Calculated properties

| compound | space group | method | remark | formation energy per atom [eV per atom] | experiment |
|---|---|---|---|---|---|
| CrFePd3Pt3 | Amm2, No. 38 | MACE-MPA-0 (machine-learned potential) | - | -0.18 | - |
| NiAg7Al8 | Pm-3m, No. 221 | r2SCAN+rVV10 | - | 0.00 | - |
| Sc2GaAlO6 | R-3, No. 148 | r²SCAN | - | -3.21 | - |
| SrCa8Bi6 | R-3, No. 148 | PET-OMAD-S (machine-learned potential) | - | -0.88 | - |
| MgSc2In | Pmmm | GGA-PBEsol | - | -0.29 | - |
| Y8ON5 | Cmmm | r²SCAN | - | -1.84 | - |
| Nb5Mn4Ru | P4/mmm | GGA-PBEsol | - | -0.16 | - |
| ScSbTe | Pnma | optPBE-vdW | - | -0.85 | - |
| BaAuO2 | C2/m, No. 12 | r²SCAN | - | -1.63 | - |
| YPd4Ga8 | I4/mmm, No. 139 | GGA-PBEsol | - | -0.59 | - |
| La4PdPtN4 | Cmmm | LAK | doubtful: it includes the strain energy of another functional's geometry | -1.41 | - |
| BaAlNbO5 | C2/c, No. 15 | SevenNet-0 (machine-learned potential) | - | -2.89 | - |
| Au2Al | Pnma | HSE | doubtful: it includes the strain energy of another functional's geometry | -0.34 | Au2Al (phase not stated): formation enthalpy -25 kcal/mol (298 K) |
| ZnScAlSnN4 | Pm | PET-OMat-S (machine-learned potential) | - | -0.73 | - |
| KAs2 | C2/m | r2SCAN+D3(BJ)-ATM | doubtful: it includes the strain energy of another functional's geometry | -0.46 | KAs2 (phase not stated): formation enthalpy -127.2 kJ/mol, or -0.4394 eV/atom (298 K) |
| Rh3Ru4Ti | Pmm2, No. 25 | PET-OMat-S (machine-learned potential) | - | -0.15 | - |